Compound  Symmetry  Case  Functional  min. optical phonon freq. at Γ (imag. as negative) [cm-1]
HgZn2SeTe2  No. 44  uniaxial [010] strain of +1%, laterally clamped  Stillinger-Weber (force field)  55.10